Calculated properties

When an In atom (bonded to 5 O; to 6 O without the defect; 2.46 Å from the defect) at an O vacancy (charge +2; the missing O was bonded to 3 In and 1 Ga; nearest metals Ga at 2.2 Å, In at 2.3 Å, In at 2.4 Å, In at 2.5 Å and Zn at 3.2 Å) in amorphous In-Ga-Zn oxide (In:Ga:Zn = 3:1:2) is calculated with r2SCAN (remark: not checked against measurements; a learned potential made the glass; without the cell's charged background, about 0.2 eV higher per unit of positive charge; with the core hole its sign may differ), the ΔEB(In 1s, initial state) with respect to the pristine-film In average is 0.25 eV and the initial-state contribution to the In 1s binding energy shift, referenced to the same atom with no defect present is 0.48 eV. We ran r2SCAN on an In atom (bonded to 5 O; 2.95 Å from the defect) at an O vacancy holding two H (charge +2; as one H on metal and a hydroxyl; the missing O was bonded to 1 In, 1 Ga and 2 Zn; nearest metals Ga at 1.7 Å, Zn at 2.1 Å, Zn at 2.3 Å, In at 2.8 Å and Ga at 3.5 Å) in amorphous oxide with a metal composition of In:Ga:Zn = 1:3:2 (remark: not checked against measurements; a learned potential made the glass; without the cell's charged background, about 0.2 eV higher per unit of positive charge; with the core hole its sign may differ) and found that its ΔEB(In 1s, initial state) with respect to the pristine-film In average is 0.29 eV and its initial-state contribution to the In 1s binding energy shift, referenced to the same atom with no defect present is 0.06 eV. When an In atom (bonded to 6 O; 2.80 Å from the defect) at interstitial H (charge -1; as a hydroxyl; nearest metals In at 2.5 Å, Zn at 2.5 Å, In at 2.8 Å, Ga at 2.9 Å and In at 3.0 Å) in low-density amorphous structure of InGaZnO₄ at 4.75 grams per cubic centimetre is calculated with r2SCAN (remark: not checked against measurements; a learned potential made the glass; metals trap two of the electrons, and in HSE06 such forms are almost never as stable as charge +1; without the cell's charged background, about 0.2 eV higher per unit of positive charge; with the core hole its sign may differ), the ΔEB(In 1s, initial state) with respect to the pristine-film In average is -0.15 eV and the initial-state contribution to the In 1s binding energy shift, referenced to the same atom with no defect present is 0.12 eV. When an In atom (with a share of the trapped electrons; neighbours O at 2.13, 2.18 and 2.34 Å; nearest metal Zn at 2.61 Å; 2.87 Å from the defect) at interstitial H (charge -1; as a hydroxyl; nearest metals In at 2.7 Å, In at 2.8 Å, In at 2.9 Å, Ga at 2.9 Å and Zn at 3.1 Å) in amorphous oxide with a metal composition of In:Ga:Zn = 3:1:1 is calculated with r2SCAN (remark: not checked against measurements; a learned potential made the glass; it may ionize in a larger cell; metals trap two of the electrons, and in HSE06 such forms are almost never as stable as charge +1; includes a lasting rearrangement of the glass; without the cell's charged background, about 0.2 eV higher per unit of positive charge; with the core hole its sign may differ), the ΔEB(In 1s, initial state) with respect to the pristine-film In average is 0.30 eV and the initial-state contribution to the In 1s binding energy shift, referenced to the same atom with no defect present is 0.11 eV. We ran r2SCAN on an In atom (bonded to 5 O; 3.04 Å from the defect) at an O vacancy (charge 0; the missing O was bonded to 3 In; nearest metals In at 1.5 Å, In at 1.8 Å, In at 3.0 Å, In at 3.6 Å and In at 3.7 Å) in amorphous form of In₂O₃ (remark: not checked against measurements; a learned potential made the glass; with the core hole its sign may differ) and found that its ΔEB(In 1s, initial state) with respect to the pristine-film In average is 0.20 eV and its initial-state contribution to the In 1s binding energy shift, referenced to the same atom with no defect present is 0.38 eV. When an In atom (bonded to 6 O; 2.68 Å from the defect) at interstitial H (charge +1; as a hydroxyl; nearest metals Zn at 2.4 Å, In at 2.7 Å, In at 2.7 Å, Zn at 2.8 Å and In at 2.9 Å) in amorphous In-Zn oxide (In:Zn = 2:1) is calculated with r2SCAN (remark: not checked against measurements; a learned potential made the glass; includes a lasting rearrangement of the glass; without the cell's charged background, about 0.2 eV higher per unit of positive charge; with the core hole its sign may differ), the ΔEB(In 1s, initial state) with respect to the pristine-film In average is -0.04 eV and the initial-state contribution to the In 1s binding energy shift, referenced to the same atom with no defect present is -0.01 eV. We ran r2SCAN on an In atom (bonded to 6 O; 3.90 Å from the defect) at interstitial H (charge -1; as a hydroxyl; nearest metals Ga at 2.4 Å, In at 2.4 Å, Ga at 2.4 Å, In at 2.7 Å and Ga at 2.7 Å) in amorphous In-Ga oxide (In:Ga = 2:1) (remark: not checked against measurements; a learned potential made the glass; the structure isn't a minimum in HSE06; metals trap two of the electrons, and in HSE06 such forms are almost never as stable as charge +1; without the cell's charged background, about 0.2 eV higher per unit of positive charge; with the core hole its sign may differ) and found that its ΔEB(In 1s, initial state) with respect to the pristine-film In average is -0.15 eV and its initial-state contribution to the In 1s binding energy shift, referenced to the same atom with no defect present is 0.11 eV. When an In atom (bonded to 4 O; to 5 O without the defect; 2.43 Å from the defect) at an O vacancy holding one H (charge +1; as H on metal; the missing O was bonded to 3 In; nearest metals In at 2.1 Å, In at 2.2 Å, In at 2.4 Å, In at 3.1 Å and In at 3.2 Å) in amorphous oxide with a metal composition of In:Ga:Zn = 4:2:3 is calculated with r2SCAN (remark: not checked against measurements; a learned potential made the glass; without the cell's charged background, about 0.2 eV higher per unit of positive charge; with the core hole its sign may differ), the ΔEB(In 1s, initial state) with respect to the pristine-film In average is 0.30 eV and the initial-state contribution to the In 1s binding energy shift, referenced to the same atom with no defect present is 0.42 eV. When an In atom (bonded to 5 O; 3.71 Å from the defect) at interstitial H (charge +1; as a hydroxyl; nearest metals In at 2.7 Å, In at 2.7 Å, In at 2.8 Å, In at 3.2 Å and Ga at 3.4 Å) in amorphous oxide with a metal composition of In:Ga:Zn = 2:1:1 is calculated with r2SCAN (remark: not checked against measurements; a learned potential made the glass; without the cell's charged background, about 0.2 eV higher per unit of positive charge; with the core hole its sign may differ), the ΔEB(In 1s, initial state) with respect to the pristine-film In average is 0.37 eV and the initial-state contribution to the In 1s binding energy shift, referenced to the same atom with no defect present is 0.13 eV. We ran r2SCAN on an In atom (bonded to 5 O and 1 H; to 6 O without the defect; 2.32 Å from the defect) at an O vacancy holding one H (charge +1; as H on metal; the missing O was bonded to 2 In and 2 Ga; nearest metals Ga at 1.8 Å, Ga at 2.0 Å, In at 2.3 Å, In at 2.4 Å and Ga at 3.4 Å) in amorphous oxide with a metal composition of In:Ga:Zn = 4:1:1 (remark: not checked against measurements; a learned potential made the glass; without the cell's charged background, about 0.2 eV higher per unit of positive charge; with the core hole its sign may differ) and found that its ΔEB(In 1s, initial state) with respect to the pristine-film In average is 0.09 eV and its initial-state contribution to the In 1s binding energy shift, referenced to the same atom with no defect present is 0.43 eV. We ran r2SCAN on an In atom (bonded to 5 O; 3.19 Å from the defect) at interstitial H (charge +1; as a hydroxyl; nearest metals Ga at 2.4 Å, Ga at 2.5 Å, In at 2.5 Å, In at 2.6 Å and Ga at 3.1 Å) in a-InGaO (In:Ga = 1:1) (remark: not checked against measurements; a learned potential made the glass; without the cell's charged background, about 0.2 eV higher per unit of positive charge; with the core hole its sign may differ) and found that its ΔEB(In 1s, initial state) with respect to the pristine-film In average is 0.45 eV and its initial-state contribution to the In 1s binding energy shift, referenced to the same atom with no defect present is 0.05 eV. When an In atom (bonded to 6 O; 2.82 Å from the defect) at interstitial H (charge +1; as a hydroxyl; nearest metals In at 2.6 Å, In at 2.6 Å, Ga at 2.8 Å, In at 2.8 Å and In at 3.2 Å) in a-InGaO (In:Ga = 3:1) is calculated with r2SCAN (remark: not checked against measurements; a learned potential made the glass; includes a lasting rearrangement of the glass; without the cell's charged background, about 0.2 eV higher per unit of positive charge; with the core hole its sign may differ), the ΔEB(In 1s, initial state) with respect to the pristine-film In average is 0.09 eV and the initial-state contribution to the In 1s binding energy shift, referenced to the same atom with no defect present is -0.17 eV.